Simulation summary

Compound & Space group & Method & Result \\
\hline
RbBeAs & C2/m & DFT-HSE06 & calculated lowest direct bandgap 2.27 eV; calculated E_g^SOC 2.25 eV \\
intermetallic MnPt6Al & P4/mmm, tetragonal & DFT-r2SCAN & 3d-projected electron count per Mn site in the occupied bands 5.5; mean energy of the filled manganese 3d states measured from the Fermi level -2.92 eV; 5d-projected electron count per Pt site in the occupied bands 9.0; mean energy of the filled platinum 5d states measured from the Fermi level -3.57 eV; 3p-projected electron count per Al site in the occupied bands 2.1; mean energy of the filled aluminum 3p states measured from the Fermi level -5.08 eV \\
CaMgS2 & Cmcm & DFT-r2SCAN & VB1–VB2 splitting 0.05 eV \\
K3OsO4(OH)2 & P21/m & DFT-r2SCAN & electron effective mass 24.00 m_e \\
intermetallic Sc2ZnIn & P4/mmm, tetragonal & DFT-r2SCAN & ΔH_f -0.45 eV atom⁻¹ \\
tin niobium oxide (SnNbO4) & Cm, monoclinic & DFT-r2SCAN & average net Bader charge per Sn atom 2.05 e; average net Bader charge per Nb atom 2.89 e; average net Bader charge per O atom -1.23 e \\
intermetallic Ag3ZnAl2 & Pmmn, orthorhombic & DFT-r2SCAN & CIE L* 86; a* value -1; color parameter b* 0.00; CIELAB chroma C* 1 \\
intermetallic Ni3CuAl2 & Cmmm, orthorhombic & DFT-r2SCAN & 3d-projected electron count per Ni site in the occupied bands 8.9; mean energy of the filled nickel 3d states measured from the Fermi level -1.98 eV; 3d-projected electron count per Cu site in the occupied bands 9.7; mean energy of the filled copper 3d states measured from the Fermi level -3.60 eV; 3p-projected electron count per Al site in the occupied bands 2.4; mean energy of the filled aluminum 3p states measured from the Fermi level -4.46 eV \\
Cs2PaS3 & Cmcm & r2SCAN+rVV10 & valence-band effective DOS at 300 K 9.2e+20 cm⁻³; E(VB) − E(VB−1) in the spin channel of the valence-band maximum 0.00 eV; splitting between the highest spin-up and highest spin-down valence states 2.10 eV \\
intermetallic Mg3RhIn3 & C2/m, monoclinic & DFT-r2SCAN & hyperbolic bandwidth 0.00 eV; mean imaginary part of the interband dielectric function from 800 to 2500 nm 50 \\
intermetallic Ni3Cu & P63/mmc, hexagonal & DFT-r2SCAN & elastic shear modulus 82.7 GPa; elastic modulus (E) 219 GPa; Poisson ratio 0.32; mass per unit volume 9.27 g/cm3; bulk modulus 205 GPa; universal elastic anisotropy index 0.40 \\
Tl2BaRuF8 & P2/m & r2SCAN shifted to the HSE06 gap & index of refraction at 589 nm along a principal axis tilted 37° from a 1.69; real part of the refractive index for E ∥ b at 589 nm 1.75; n (λ = 589 nm, E at 42° to c) 1.80 \\
intermetallic TiVPt2 & P4/mmm, tetragonal & DFT-r2SCAN & Pugh's ratio B/G 1.87; longitudinal wave velocity 5.20 km s⁻¹; transverse elastic wave velocity v_t 2.91 km s⁻¹; mean sound velocity v_m 3.24 km s⁻¹; Debye temperature T_D 392 K; κ_min 1.0 W/(m·K) \\
nickel ruthenium germanide (Ni14RuGe) & Amm2, orthorhombic & DFT-r2SCAN & calculated electronic band gap 0.00 eV \\
intermetallic Cu8Zn & I4/mmm, tetragonal & DFT-r2SCAN & Cu 3d PDOS at E_F (states/eV/Cu atom) 0.094; Zn 3d PDOS at E_F (states/eV/Zn atom) 0.007 \\
Fr2NaCoH6 & P-3m1 & DFT-r2SCAN & bulk modulus B 13 GPa \\